According to ωB97M-V/SMD//B3LYP-D4, the aqueous cleavage of the Si-O bond of SiH-O at a corner of the cage Si4O6, whose other corners bear H (a cluster model of hydrogen silsesquioxane) by water (microsolvated by 3 additional waters, in pure water, associative channel) (remark: this method missed its lab check; no saddle was found, so a constrained structure stands in for it) has a Gibbs energy of the first transition state relative to the separated reactants (Si-O forms, 25 °C) of 30.3 kJ/mol.
According to rev-vdW-DF2, the reaction Ru(Me-amd)(CO)* → Ru(Me-amd)* + CO* on Ru(0001) (Me-amd: N,N'-dimethylacetamidinate) (remark: close to its periodic image, so may depend on the cell's size) has a Ru-C distance in the transition state (breaking bond) of 3.79 Å, a magnitude of the transition state's imaginary frequency (rigid slab) of 110 cm-1, a net Bader charge on the adsorbate in the transition state of -0.61 e and a zero-point correction to the forward barrier of -0.01 eV.
At the r²SCAN level, an O atom (bonded to 1 In, 1 Ga and 1 Zn; 3.94 Å from the defect) at an O vacancy (charge +2; the missing O was bonded to 1 In and 2 Zn; nearest metals Zn at 2.2 Å, In at 2.4 Å, Zn at 3.0 Å, Ga at 3.1 Å and Ga at 3.2 Å) in low-density amorphous InGaZnO₄ (5.24 g/cm³) (remark: such values missed their lab check; a learned potential made the glass) shows a quadrupole coupling C_Q of ¹⁷O of 4.24 MHz and a field-gradient asymmetry η of 0.68.
According to GGA-PBEsol, a defect pair of nitrogen on the sulfur site and tantalum on the molybdenum site in 2H-MoS₂ (P6₃/mmc) (2H polytype, at the measured lattice, charge 0, Cs symmetry, local vibrational mode: the 3rd highest of 4) has a harmonic wavenumber of 541 cm-1.
At the binary-encounter-Bethe (BEB) theory on Hartree-Fock orbitals with an ωB97M-V threshold level, gaseous AsF (name: arsenic monofluoride) (remark: not checked against measurements) shows a peak total electron-impact ionization cross section of 4.58 Å² and an electron energy at the peak of the ionization cross section of 73 eV.
According to ωB97M-V//r2SCAN+rVV10, the reaction SiMe3(NMe2) → SiMe3* + NMe2* (dissociative adsorption) on adsorbate-free monoclinic ZrO₂(-111) (1.33 nm² simulation cell) (remark: not checked against measurements) has an adsorption energy before reaction (negative if bound) of -1.46 eV, a reaction energy (from the separated reactants to the product) of -1.06 eV and a reaction energy (from the separated reactants to the product, at the best site found) of -1.98 eV.
According to TASK, interstitial O near the interface of amorphous HfO2 on amorphous InGaZnO4 (0.5 Å into the amorphous HfO2 from interface 1, bonded to 1 O + 1 Zn at charge +2, bonded to 1 Hf + 1 In + 1 Zn at charge -2) (remark: one site in one model; a broken-symmetry spin state; its depth differs with its charge; the same calculation in HSE06 missed its lab check) has an effective correlation energy U (charge +1) of 0.18 eV.
According to HSE06-D3(BJ)//r2SCAN+rVV10, the etch reaction CuCl2(s) + 2 Hhfac(g) → Cu(hfac)2(g) + 2 HCl(g) of bulk CuCl2 (C2/m) (remark: only r2SCAN+rVV10 has a lab check's verdict) has an overall reaction energy per atom removed of 1.53 eV.
According to rev-vdW-DF2, an ordered monolayer of the silanetriol C11H26O3Si (O-H* + R-Si(OH)3 → O-Si(OH)2R* + H2O, R = undecyl) on (0001)-oriented α-Al₂O₃ with a hydroxylated surface (15.3 bridging OH sites/nm²) (5.11 molecules per square nanometre, with 1 in the computational cell) (remark: the silanes aren't cross-linked) has a number of gauche bonds in the tails of 0 per cell, a mean number of bonds to the surface of 1 per molecule and a bond length from the molecule's Si to the surface's O of 1.66 Å.
According to PBEsol at r2SCAN's lattice, O on N's site next to a vacancy of Ga in wurtzite GaN (P63mc) (charge -2, Cs symmetry, local vibrational mode: the only one, in a phonon gap) (remark: its lab check passed, but had no case like this) has a harmonic wavenumber of 345 cm-1.
At the GGA-PBEsol level, a 2-atom Al cluster on bare monoclinic HfO2(-111) (lowest form found, unreacted with the surface) (remark: the same calculation in r2SCAN+rVV10 missed its lab check) shows an energy per atom relative to the bulk metal of 1.25 eV and a binding energy per atom against free atoms (positive if bound) of 2.56 eV.
According to ωB97M-V//r2SCAN+rVV10, the etch step (*O)Si(CH3)3 + COF2(g) → (*O)SiF(CH3)2 + CH3(COF)(g) (COF2 replacing CH3) on trimethylsilylated α-cristobalite SiO₂(101) with 2.4 OSiMe3 and 2.4 OH per nm² (in-plane supercell area: 1.63 nm2) (remark: not checked against measurements) has an adsorption energy before reaction (negative if bound) of -0.34 eV, a reaction energy (from the separated reactants to the separated products) of -1.92 eV, a reaction energy (from the separated reactants to the separated products, at the best site found) of -2.19 eV and a reaction energy (from the separated reactants to the adsorbed products, before desorption) of -2.55 eV.
At the PBE0-D3(BJ) level, the gas-phase reaction Te(iPr)2 → Te(iPr) + iPr shows a bond dissociation enthalpy at 298 K of 198.7 kJ/mol and a reaction entropy at 298 K and 1 bar of 204 J/(mol K).
At the r²SCAN level, a freestanding 2.98-nm-thick (0001)-oriented thin film of WC (P-6m2) (conduction along [11-20] at 300 K, decomposed by atomic-sphere projection, 21 layers of atoms, each face ending in tungsten) shows a share of the ballistic conductance (layer 1 from the top, W) of 16.8 %, a share of the ballistic conductance (layer 2 from the top, C) of 1.9 %, a share of the ballistic conductance (layer 3 from the top, W) of 6.8 %, a share of the ballistic conductance (layer 4 from the top, C) of 0.9 %, a share of the ballistic conductance (layer 5 from the top, W) of 5.9 % and a share of the ballistic conductance (layer 6 from the top, C) of 0.8 %.
According to r2SCAN+rVV10//rev-vdW-DF2, *AlH(CH₃)₂Cl + *RhCl₂ → *AlH(CH₃)Cl + *Rh(CH₃)Cl₂ on the mixed Al/Rh-terminated RhAl(110) surface (remark: this method puts whole depositions too far uphill; a bond is so stretched that an adsorbate may be little more than its pieces) has a reaction energy (each species adsorbed separately) of 0.19 eV.
At the r2SCAN+rVV10 level, TaCl5 adsorbed on a full inhibitor layer of aniline (bound by aniline → C6H6N* + ½ H2; 2.6 per nm²) on bare (110) face of molybdenum (1.54 nm² periodic slab model) shows a shortest distance from the molecule's Ta to an inhibitor's C of 2.47 Å, a height of the precursor's Ta above the undisturbed layer's top heavy atom of 2.6 Å and a net Bader charge of the adsorbed molecule of -0.34 e.
According to r²SCAN, interstitial O in amorphous Ga-Zn oxide (Ga:Zn = 5:1) (charge -2, as an oxide ion, with O bonded to Ga at 1.97 Å, Ga at 1.98 Å, Zn at 1.99 Å, Zn at 2.06 Å) (remark: a learned potential made the glass) has a highest harmonic wavenumber of the defect's atoms, with the host held of 544 cm-1 and a Bader charge of that O of -1.33 e.
At the r2SCAN+rVV10 level, the reaction 1/2 H2(g) → H(surface) on 4H-SiC(0001), with one H on each top Si atom, after adsorbing 8.1 H per nm² (in-plane supercell area: 0.98 nm2) (remark: this method missed its lab check on metals; a rebuilt layer, which a real surface needn't reach; on the hexagonally stacked one of this polytype's two terraces) shows a mean reaction energy (from zero up to this coverage) of 0.16 eV and a mean reaction energy (from 6.1 per nm² up to this coverage) of 0.04 eV.
At the DFT-LDA level, Y-doped anatase TiO₂ with 1 Y on the Ti sublattice and 1 Li at interstitial sites per 8 f.u. (lowest-energy config. found, zero-stress cell, s.g. Cm, ideal-anatase axes a ≤ b, monodomain, const. strain, 0 K) (remark: the same calculation in r2SCAN+rVV10 missed its lab check; functionals give different space groups; the cell is polar, so this may be a frozen ferroelectric's response) shows a permittivity between fields of ±1 MV/cm (along b) of 89.2, a polarization induced by 1 MV/cm (along b) of 7.81 μC/cm² and an energy density stored at 1 MV/cm (along b) of 3.15 J/cm³.
According to PBEsol ΔSCF on HSE06 geometries, a Si atom (bonded to 4 O at 1.61 to 1.65 Å; 2.8 Å from the defect's centre; 2.1 Å into the amorphous SiO2 from the interface at the C face (000-1) of 4H-SiC) at interstitial O (charge 0; 0.5 Å into the 4H-SiC from the interface at the C face (000-1) of 4H-SiC) in a stack of nitrided SiO₂ layer on the basal faces of 4H-SiC (remark: atoms' shifts narrowly missed their lab check; one small model of the interface; a lower structure may be missing; the frozen core made Si's shifts 12% too large in test molecules; includes this model's interface dipole) has a core-level Si 2p binding-energy shift (relative to the mean line inside the 4H-SiC without the defect) of 2.16 eV, an initial-state part of the Si 2p shift (relative to the mean line inside the 4H-SiC without the defect) of 0.85 eV and a final-state (screening) part of the Si 2p shift (relative to the mean line inside the 4H-SiC without the defect) of 1.31 eV.
According to rev-vdW-DF2, the decomposition of chemisorbed or physisorbed CH₃C(CH₃)O to surface-bound CH₃CCH₃ and O on N/Ti-terminated TiN(100) (remark: this method missed its lab check) has an activation barrier from the adsorbed reactant of 0.82 eV and an energy of the transition state relative to the gas-phase reactant of -0.14 eV.
According to r2SCAN-D4/SMD//B3LYP-D4, the aqueous cleavage of the Si-Ge bond of Si(GeH3)2(OH)-GeH3 (a cluster model of SiGe) by HF (3 further explicit waters, etchant at 1 mol/L, associative path) (remark: this method missed its lab check; in ωB97M-V/SMD it lies below a neighboring minimum, so is no barrier from that side) has a Gibbs energy of the first transition state relative to the separated reactants (Si-F forms and 2 H transfers, 25 °C) of 49.4 kJ/mol and a Gibbs energy of the third transition state relative to the separated reactants (2 H transfers, 25 °C) of 45.5 kJ/mol.
At the harmonic transition-state theory on RPBE//rev-vdW-DF2 level, the elementary step SiF₂CH₃* + * → SiFCH₃* + F* on Mo₃Si(110) with Si termination shows a log10 of the forward rate constant in s⁻¹ (200 °C) of 9.1, a log10 of the forward rate constant in s⁻¹ (300 °C) of 9.8, a log10 of the forward rate constant in s⁻¹ (400 °C) of 10.2 and a log10 of the backward rate constant in s⁻¹ (300 °C, per site at unit coverages) of 10.6.
According to PBE0-D3(BJ)//ωB97X-D3(BJ), gaseous WSF3 (name: trifluorosulfidotungsten) (remark: not checked against measurements) has a vertical ionization energy of 8.94 eV, an adiabatic ionization energy of 8.02 eV, a vertical electron affinity of 1.51 eV, an adiabatic electron affinity of 2.15 eV and an anion vertical detachment energy of 2.97 eV.
According to r2SCAN+rVV10//rev-vdW-DF2, the reaction HBr* → Br* + H* on Mo/N-terminated β-Mo2N(001) (remark: the same calculation in rev-vdW-DF2 missed its lab check; the saddle is mainly another motion than the bond's breaking) has an activation barrier from the adsorbed reactant of 0.02 eV and an energy of the transition state relative to the gas-phase reactant of -0.60 eV.
At the ωB97M-V//ωB97X-D3(BJ) level, gaseous InH2(NiPr2) (name: (diisopropylamido)dihydridoindium) (remark: not checked against measurements) shows a vertical ionization energy of 7.55 eV, an adiabatic ionization energy of 6.98 eV, an adiabatic electron affinity of 0.44 eV and an anion vertical detachment energy of 1.20 eV.
According to a collision-limit estimate on CCSD(T)//PBE0-D3(BJ) with Lindemann falloff, the gas-phase reaction MoBr4 → MoBr3 + Br (remark: not checked against measurements) has a log10 of an upper bound on the rate constant in s⁻¹ (300 °C, in 100 Pa of N2) of -9.0.
According to ωB97M-V/C-PCM//B3LYP-D4, the aqueous Si(CH₂SiH₃)₂F-CH₂SiH₃ + HF₂⁻ reaction (Si-C bond broken, SiC or SiCO cluster model) (3 more waters included explicitly, 1 mol dm⁻³ etchant, proceeds directly with no adduct) (remark: this method missed its lab check; B3LYP-D4 and ωB97M-V disagree, so the saddle may be misplaced) has a Gibbs energy barrier at 25 °C (largest rise from the reactants or any minimum reached first) of 166.0 kJ/mol and a log10 of the Eyring rate per bond in s⁻¹ (25 °C, 1 mol/L of etchant) of -16.3.
According to optB88-vdW//r2SCAN+rVV10, the reaction O-H* + MoO2Cl2 → O-MoO2Cl* + HCl at a full inhibitor layer of 3-hexyne (bound by hexyne + H* → C6H11*; 2.7 per nm²), less one molecule per cell, on amorphous TiO₂ surface bearing 4.1 OH groups per nm² (1.46 nm² periodic slab model) (remark: not checked against measurements; one patch of a glass that a learned potential made; the separated products may be too high) has a reaction energy (from the separated reactants to the separated products) of -0.41 eV.
According to GGA-PBEsol, tetragonal P42/nmc ZrO₂ with Ga and Ta substituting 6.25% and 6.25% of the cations, respectively (zero stress, one Zr₂₈Ga₂Ta₂O₆₄ special quasirandom structure (SQS)) (remark: not checked against measurements) has a calculated band gap (counting any defect levels) of 3.81 eV.
At the scalar-relativistic MP2 level, an isolated pair of neutral N and Ca atoms (lowest electronic state found, head-on collision, by centre-of-mass energy) (remark: not checked against measurements; less sure, as one determinant describes the pair poorly) shows a distance of closest approach (at 30 eV) of 0.955 Å.
According to GGA-PBEsol, manganese on the nickel site in MnP-type NiSi (remark: not checked against measurements) has a change in formation energy at a hydrostatic volume change of -1.5% of 21 meV, a change in formation energy at a hydrostatic volume change of +1.5% of -21 meV, a change in formation energy at +2% biaxial strain in the (001) plane of 59 meV, a change in formation energy at -1% strain under uniaxial stress along [100] of 18 meV and a change in formation energy at +1% strain under uniaxial stress along [100] of -19 meV.